DFT results

r2SCAN meta-GGA predicts that hexagonal N6 Nb3 V2 (space group P63/mcm, No. 193) has a net magnetic moment of 0.1 μB/atom. r2SCAN meta-GGA predicts that monoclinic Mn9 Nb2 Ti5 Zn2 (space group C2, No. 5) (remark: the magnetic order is undecided) has a net magnetic moment of 0.0 μB/atom. r2SCAN meta-GGA gives tetragonal As1 Nb1 O5 (space group P4/n, No. 85) a net magnetic moment of 0.0 μB/atom. DFT (PBEsol) gives Zr5Sb4 (space group P63/mcm) a net magnetic moment of 0.0 μB/atom. r2SCAN meta-GGA predicts that Zn2O (space group Pm) has a net magnetic moment of 0.0 μB/atom. r2SCAN meta-GGA gives hexagonal C4 Mo1 Re4 W1 (space group P-6m2, No. 187) a net magnetic moment of 0.0 μB/atom. r2SCAN meta-GGA predicts that hexagonal Bi1 Mn3 (space group P63/mmc, No. 194) has a net magnetic moment of 0.0 μB/atom. r2SCAN meta-GGA predicts that hexagonal Mg2 N4 Si1 Zn2 (space group P63cm, No. 185) has a net magnetic moment of 0.0 μB/atom. r2SCAN+rVV10 gives monoclinic Sc1 Se6 Ti2 (space group C2/m, No. 12) a net magnetic moment of 0.0 μB/atom. r2SCAN meta-GGA gives Ge2Si (space group C2/m) a net magnetic moment of 0.0 μB/atom. r2SCAN meta-GGA predicts that full-Heusler Co2ZrSi has a net magnetic moment of 0.5 μB/atom. r2SCAN meta-GGA gives orthorhombic Ge3 Ti1 (space group Pmma, No. 51) a net magnetic moment of 0.0 μB/atom. r2SCAN meta-GGA gives monoclinic B4 Ga2 La1 Nb3 (space group P2/c, No. 13) a net magnetic moment of 0.0 μB/atom. r2SCAN meta-GGA predicts that orthorhombic ferric selenide (Fe2Se3) (space group Pmmn, No. 59) has a net magnetic moment of 0.0 μB/atom. r2SCAN+rVV10 gives rhombohedral O5 Se1 Zr3 (space group R-3m, No. 166) a net magnetic moment of 0.0 μB/atom. r2SCAN meta-GGA predicts that tetragonal B5 Li1 N4 O2 (space group P-4m2, No. 115) has a net magnetic moment of 0.0 μB/atom.